Computed values

hybrid DFT (HSE06) gives trigonal HfZrS3Te (space group P3m1, #156) a mean density of states in a window of roughly ±0.2 eV centred on EF of 0.131 states/eV per atom.

DFT (r2SCAN) gives Ti2Zr2O (space group P4/mmm) a mean density of states in a window of roughly ±0.2 eV centred on EF of 1.001 states/eV per atom.

hybrid DFT (HSE06) gives monoclinic TaNiSi3 (space group P2/m, #10) a mean density of states in a window of roughly ±0.2 eV centred on EF of 0.351 states/eV per atom.

DFT (PBEsol) gives monoclinic ZrPd2PtSi4 (space group Pm, #6) a mean density of states in a window of roughly ±0.2 eV centred on EF of 0.387 states/eV per atom.

DFT (LDA) gives NbW6 (space group C2/m) a mean density of states in a window of roughly ±0.2 eV centred on EF of 0.392 states/eV per atom.

LDA (VWN) predicts that tetragonal Au5NiSb (space group P4/mmm, #123) (fixed Au5NiAs cell) has a mean density of states in a window of roughly ±0.2 eV centred on EF of 0.475 states/eV per atom.

DFT (PBEsol) predicts that orthorhombic RaSr2PdO5 (space group Immm, #71) (ε_[010] = -0.8%, uniaxial) has a mean density of states in a window of roughly ±0.2 eV centred on EF of 0.437 states/eV per atom, a strain energy of 0.578 meV atom⁻¹ and a σ_uniaxial (tensile > 0) of -1.330 GPa.

PBEsol+SOC predicts that cubic Rh3Co (space group Pm-3m, #221) (ε_[110] = -1.5%, uniaxial) has a mean density of states in a window of roughly ±0.2 eV centred on EF of 1.541 states/eV per atom, a maximum local spin moment of 1.727 μ_B and a maximum absolute site-resolved orbital moment m_orb of 0.083 μ_B.

hybrid DFT (HSE06) gives Nb8Au (space group I4/mmm) (+2% biaxial strain in the (001) plane) a mean density of states in a window of roughly ±0.2 eV centred on EF of 0.689 states/eV per atom, a strain energy of 11.13 meV atom⁻¹ and a mean in-plane stress (negative in compression) of 4.811 GPa.

DFT (LDA) gives AuCu (space group Pm-3m) a mean density of states in a window of roughly ±0.2 eV centred on EF of 0.284 states/eV per atom, an average Fermi velocity of 11.44 10⁵ m/s, a Hill-averaged shear modulus GH of 30.64 GPa, a VRH Young's modulus of 87.04 GPa, an elastic constant C11 of 185.0 GPa and an elastic constant C12 of 181.4 GPa. In experiments on AuCu (fcc, Fm-3m), the Young's modulus is 102.97 GPa (polycrystal).

WC predicts that tetragonal Zn2VSe4 (space group I-4, #82) (biaxially strained by +2.4% in the (001) plane) has a mean density of states in a window of roughly ±0.2 eV centred on EF of 0.375 states/eV per atom, a spin polarisation of the electronic states near the Fermi level of 99.89 % and a maximum local spin moment of 1.064 μ_B.

DFT (PBEsol) gives tetragonal LaAuGa6 (space group P4/mmm, #123) (+3% (001) biaxial strain, out-of-plane dimension fixed) a mean density of states in a window of roughly ±0.2 eV centred on EF of 0.291 states/eV per atom, a strain energy of 18.67 meV atom⁻¹ and a mean in-plane stress (negative in compression) of 4.773 GPa.

DFT (r2SCAN) predicts that cubic Mo2CrMn (space group Fm-3m, #225) has a mean density of states in a window of roughly ±0.2 eV centred on EF of 0.920 states/eV per atom, an average Fermi velocity of 3.397 10⁵ m/s, a VRH Young's modulus of 293.1 GPa, an elastic constant C11 of 449.8 GPa, an elastic constant C12 of 189.7 GPa and an elastic constant C44 of 99.49 GPa.

DFT (PBEsol) predicts that monoclinic Ce3Co2Zn2 (space group C2/m, #12) has a mean density of states in a window of roughly ±0.2 eV centred on EF of 1.764 states/eV per atom.

N12 gives VPtSe4 (space group C2/m) a mean density of states in a window of roughly ±0.2 eV centred on EF of 0.438 states/eV per atom, a spin polarisation of the electronic states near the Fermi level of 62.77 % and a maximum local spin moment of 1.232 μ_B.

WC predicts that tetragonal RhNiCu3Al5 (space group P4mm, #99) has a mean density of states in a window of roughly ±0.2 eV centred on EF of 0.311 states/eV per atom.

DFT (PBEsol) predicts that NbCuCo (space group P63/mmc) has a mean density of states in a window of roughly ±0.2 eV centred on EF of 0.699 states/eV per atom.

rMS-RPBEl gives tetragonal MoPdNi2Ge2 (space group P4mm, #99) (+5.4% [110]/[001] shear strain) a mean density of states in a window of roughly ±0.2 eV centred on EF of 0.822 states/eV per atom.

PBEsol+SOC predicts that FePt2Pd6 (space group C2/m) has a mean density of states in a window of roughly ±0.2 eV centred on EF of 1.094 states/eV per atom, a maximum local spin moment of 3.257 μ_B and a maximum absolute site-resolved orbital moment m_orb of 0.058 μ_B.

r2SCAN-L predicts that trigonal Pd3TeSSe4 (space group P3m1, #156) (biaxially strained by +1.5% in the (0001) plane) has a mean density of states in a window of roughly ±0.2 eV centred on EF of 0.439 states/eV per atom.

SCAN predicts that orthorhombic WAlO4 (space group Cmmm, #65) (biaxially strained by -0.75% in the (001) plane) has a mean density of states in a window of roughly ±0.2 eV centred on EF of 0.141 states/eV per atom.

BEEF-vdW gives trigonal Hf3S5Te (space group P3m1, #156) (+3.6% (0001) biaxial strain, out-of-plane dimension fixed) a mean density of states in a window of roughly ±0.2 eV centred on EF of 0.195 states/eV per atom, a strain energy of 24.12 meV atom⁻¹ and a mean in-plane stress (negative in compression) of 4.160 GPa.

BEEF-vdW gives tetragonal NbCo8 (space group I4/mmm, #139) a mean density of states in a window of roughly ±0.2 eV centred on EF of 1.137 states/eV per atom, a spin polarisation of the electronic states near the Fermi level of -66.58 % and a maximum local spin moment of 1.395 μ_B.

DFT (r2SCAN) predicts that monoclinic Pd2Ni3B2 (space group C2/m, #12) has a mean density of states in a window of roughly ±0.2 eV centred on EF of 0.427 states/eV per atom.

SG4 predicts that rhombohedral Sc4AuAg2Cd (space group R-3m, #166) (ε_[0001] = +2%, uniaxial) has a mean density of states in a window of roughly ±0.2 eV centred on EF of 0.887 states/eV per atom.

DFT (PBEsol) predicts that hexagonal YPd2Al3 (space group P6/mmm, #191) (fixed UPd2Al3 cell) has a mean density of states in a window of roughly ±0.2 eV centred on EF of 0.418 states/eV per atom, a Hill-averaged shear modulus GH of 72.01 GPa, a VRH Young's modulus of 181.8 GPa, an elastic constant C11 of 209.0 GPa, an elastic constant C12 of 73.80 GPa and an elastic constant C13 of 82.10 GPa.

hybrid DFT (HSE06) predicts that rhombohedral Au2Pb5 (space group R-3m, #166) has a mean density of states in a window of roughly ±0.2 eV centred on EF of 0.434 states/eV per atom.

WC gives Ag7Pb (space group Fm-3m) a mean density of states in a window of roughly ±0.2 eV centred on EF of 0.273 states/eV per atom.

SOGGA gives tetragonal Mg2ScTiIr2Zn2 (space group P-4m2, #115) a mean density of states in a window of roughly ±0.2 eV centred on EF of 0.634 states/eV per atom.

DFT (PBEsol) predicts that tetragonal Ni3In4Sn (space group P4mm, #99) ([110] axis strained by +2.25%, remaining dimensions unchanged) (remark: doubtful) has a mean density of states in a window of roughly ±0.2 eV centred on EF of 0.484 states/eV per atom.

rMS-RPBEl gives orthorhombic NbRu4Al3 (space group Cmmm, #65) (biaxially strained by -1.6% in the (100) plane) a mean density of states in a window of roughly ±0.2 eV centred on EF of 0.425 states/eV per atom.

rev-vdW-DF2 gives rhombohedral Rh3Te4 (space group R-3m, #166) a mean density of states in a window of roughly ±0.2 eV centred on EF of 0.777 states/eV per atom.